Computed values

AlIrLu (P-62m), on the lattice of UIrAl / DFT-PBEsol / DOS near E_F (about ±0.2 eV) 0.726 states/eV per atom